DFT results

HSE06 predicts that monoclinic Li2AcBSe3S [Cm] (remark: doubtful: it includes the strain energy of another functional's geometry) has a mixing energy relative to Li2AcBS4 and Li2AcBSe4 in the I-42m structure of 3.743 meV/atom.